First-principles data

compound & symmetry & theory & lattice parameter a [Å] \\
\hline
ordered GaTe0.5Se0.5 & P-6m2 & rev-vdW-DF2 & 3.961 \\